Computed values

compound, space group, system, functional, calculated minimum direct band gap [eV]
ZrGe2O6, P-31m, shear strain of +6.75% between the [11-20] and [0001] directions, hybrid DFT (HSE06), 5.267